Computed values

Within PBE+D3(BJ), S8VW3 (space group Pmm2, No. 25) is found to have an E_form of -0.97 eV atom⁻¹.
Within GGA-PBE, Sr2ZrNbO6 (space group P4/mmm) is found to have an E_form of -3.03 eV atom⁻¹.